Calculated properties

[r²SCAN+U, with HSE06's ε∞] NiWO(PO4)2 (space group Pnma): static permittivity = 8.8
[r²SCAN+rVV10] Ag2HgP8 (space group P21/c): volume = 19.8 Å³ per atom
[DFT (r2SCAN)] ordered W0.5Mo0.5B2 (space group Pmmn): bulk modulus = 309 GPa
[PBEsol with the coupling to phonons] La3Al (space group Pm-3m): Sommerfeld coefficient γ = 33.50 mJ/(mol K²)
[hybrid DFT (HSE06)] K3ReN3 (space group P63/m): calculated least direct gap = 1.20 eV, calculated band gap with spin-orbit coupling = 1.19 eV
[DFT (r2SCAN)] Ta2H3 (space group Pn-3m): energy of formation = -0.11 eV per atom
[r²SCAN+rVV10] In2IF2 (space group I4/mmm): volume = 21.4 Å³ per atom
[DFT (r2SCAN)] HfZrCu (space group C2/m), (20-1) surface: surface energy = 1.84 J/m²
[DFT-PBEsol] ScGaO3 (space group Pna21): energy of formation = -2.75 eV per atom
[Boltzmann equation in PET-OMat, on a structure that the potential relaxed and DFT didn't] Cu3Pt2O5 (space group P42/m), temperature: 300, grain: 50: share of the lattice thermal conductivity that is tunnelling between modes at 300 K by the Boltzmann equation in a learned potential = 1.65 %, share of the heat-carrying phonons' scattering that is by four-phonon collisions at 300 K by the Boltzmann equation in a learned potential = 9.5 %, free path beyond which half of the heat is carried at 300 K by the Boltzmann equation in a learned potential = 127.7 nm, lattice thermal conductivity along a at 300 K by the Boltzmann equation in a learned potential = 14.56 W/(m K), lattice thermal conductivity along b at 300 K by the Boltzmann equation in a learned potential = 14.56 W/(m K), lattice thermal conductivity along c at 300 K by the Boltzmann equation in a learned potential = 23.02 W/(m K)
[DFT (r2SCAN)] Ba7Bi8O24 (space group R32): least plasma energy over polarisations = 3.15 eV, ratio of the second-greatest to the greatest of the three principal plasma energies = 1, share of sunlight that a flat surface absorbs = 57 %, transmittance of daylight through a film 10 nm thick = 87 %, plasmonic quality −ε1/ε2 at 633 nm = 0.00, reflectance at 633 nm = 3 %
[r²SCAN+rVV10] PbAuF5 (space group C2/c): density = 7.13 g/cm³, energy above competing phases = 41 meV/atom, cohesive energy = 3.41 eV/atom
[DFT (r2SCAN)] La2IrTe (space group R-3m), (10-17) surface plane: work function = 3.69 eV
[DFT (r2SCAN)] NaTaO2 (space group P63/mmc): shear modulus = 119 GPa, Young's modulus = 291 GPa
[DFT (r2SCAN)] Ti3Ni11H2 (space group Cmmm): volume = 10.1 Å³ per atom
[DFT (r2SCAN)] MgPdCu2AgBi (space group Cm): calculated band gap = 0.00 eV
[r²SCAN+U] La2CrO6 (space group C2/c): net moment = 0.00 μB per atom
[Boltzmann equation in r²SCAN+rVV10, with Ga's mass set to 27] MgGa2Si2As4 (space group C2/m), temperature: 300, mass of: Ga, mass: 27.0: share of the lattice thermal conductivity that is tunnelling between modes at 300 K by the Boltzmann equation in r2SCAN, with one element's mass changed = 2.25 %, share of the heat-carrying phonons' scattering that is by four-phonon collisions at 300 K by the Boltzmann equation in r2SCAN, with one element's mass changed = 10.8 %, free path beyond which half of the heat is carried at 300 K by the Boltzmann equation in r2SCAN, with one element's mass changed = 34.6 nm, lattice thermal conductivity along a at 300 K by the Boltzmann equation in r2SCAN, with one element's mass changed = 3.48 W/(m K), lattice thermal conductivity along b at 300 K by the Boltzmann equation in r2SCAN, with one element's mass changed = 8.39 W/(m K), lattice thermal conductivity along c at 300 K by the Boltzmann equation in r2SCAN, with one element's mass changed = 8.10 W/(m K)
[GW (G0W0@r²SCAN)] Na2TiOS2 (space group P21/c): calculated band gap = 4.53 eV
[r²SCAN, for one domain at 0 K] Hf2TiGeO8 (space group I-4): size of the longitudinal piezoelectric coefficient d along c = 0.0 pC/N
[r²SCAN+rVV10] Sn2TeSe (space group P21): density = 6.17 g/cm³, energy above competing phases = 18 meV/atom, cohesive energy = 3.40 eV/atom
[HSE06+D3] AgBiO2 (space group Pca21): calculated least direct gap = 2.13 eV, density = 9.14 g/cm³, energy above competing phases = 65 meV/atom
[r²SCAN, from the Fermi surface] Lu3ZrN4 (space group C2/m): mean plasma frequency = 4.41 eV
[r²SCAN+rVV10] Ac5InTe4 (space group I4/m), (001) surface plane: surface energy = 0.61 J/m²